Simulation summary

We ran BEEF-vdW on a lead dopant on a silver site (Pb_Ag) in a sheet of silver hafnium chloride (Ag₂HfCl₆) (on 1 of 8 sublattice sites) (remark: doubtful: the moment doesn't fit the electron count, so bands are partly filled on this k-mesh) and found that its total spin magnetic moment of the cell is 0.500 μB and its largest on-site spin moment is 0.087 μB. We ran BEEF-vdW on Zn substituting for As in BaRh2SnAs [I4mm] (1 in 5) and found that its average DOS within approximately ±0.4 eV of the Fermi level is 0.461 states/eV per atom. When Co substituting for Mo in MoIr3 [P63/mmc] (16.7% Co) is calculated with HSE06, the average DOS within approximately ±0.4 eV of the Fermi level is 0.412 states/eV per atom, the spin polarisation in the vicinity of the Fermi level is -11.44 %, the total spin magnetic moment of the cell is 3.198 μB and the largest on-site spin moment is 2.490 μB. We ran r²SCAN+D3(BJ)-ATM on a neutral rhodium antisite on the vanadium site (Rh_V) in tetragonal magnesium vanadium rhodium boride (Mg₂VRh₅B₂) [#127] (40-atom supercell, elemental reference states) (remark: doubtful: it includes the strain energy of another functional's geometry) and found that its formation energy E_f is 1.25 eV. We ran PBEsol+DMFT on a germanium dopant on a tin site (Ge_Sn) in tetragonal Ru-Sn compound RuSn₂ [#140] (doped with 25% germanium) and found that its maximum long-time d-shell magnetic moment in the paramagnetic phase is 0.101 μB and its max. d-shell μ_inst is 1.461 μB. We ran r2SCAN on a zinc dopant on a gallium site (Zn_Ga) in tetragonal Mg-Au-Ga compound Mg₄Au₃Ga [#123] (on 1 of 4 sublattice sites) (remark: doubtful) and found that its average DOS within approximately ±0.4 eV of the Fermi level is 0.245 states/eV per atom. We ran r²SCAN+rVV10 on a (001) slab of A15 Fe (11.6 Å slab) (remark: doubtful: it includes the strain energy of another functional's geometry) and found that its γ_surf is 2.71 J/m2. As measured, Fe (phase not stated) has a mean surface energy of 2 J/m² (at elevated temperature). We ran HSE06 on a (100) slab of tetragonal barium magnesium platinum germanide (BaMgPtGe₂) [#119] (8.8 Å slab) and found that its computed band gap Eg is 0.00 eV.